Simulation summary

Within SCAN, a rhombohedral Mg<sub>4</sub>CdTe<sub>5</sub>(11-20) slab (R3m) (4.6 Å film) is found to have a conduction band minimum below the vacuum level of 2.98 eV. Within HISS+SOC, a tetragonal Pb<sub>3</sub>Sn<sub>2</sub>S<sub>4</sub>Se(100) slab (I4mm) (8.3 Å film) (remark: doubtful: the cells may differ in a second way, such as a distortion that only some of them made, so their differences needn't come from the stated change) is found to have a conduction band minimum below the vacuum level of 3.63 eV. Within DFT-LDA, a sheet of monoclinic Pt<sub>4</sub>S<sub>3</sub>Se<sub>3</sub>Te<sub>2</sub> (Cm) (1 layer) (remark: doubtful) is found to have a conduction band minimum below the vacuum level of 5.40 eV. Within DFT (PBEsol), the (010) surface of SrMg2O3 (Immm) (6.2 Å film) is found to have a conduction band minimum below the vacuum level of 1.91 eV. an orthorhombic Cu<sub>2</sub>GeS<sub>3</sub>(100) slab (Imm2) (5.6 Å film) was studied in r²SCAN+SOC, where its conduction band minimum below the vacuum level equals 5.06 eV. The (001) surface of BaMgS2 (Pnma) (20.7 Å film) was studied in DFT (PBEsol), where its conduction band minimum below the vacuum level equals 3.65 eV. Within r2SCAN meta-GGA, a cubic CsBH<sub>4</sub>(001) slab (F-43m) (3.6 Å film) is found to have a conduction band minimum below the vacuum level of 0.55 eV. a rhombohedral Na<sub>3</sub>LaCl<sub>6</sub>(11-20) slab (R-3) (7.0 Å film) was studied in HSE06 hybrid DFT, where its conduction band minimum below the vacuum level equals 1.70 eV.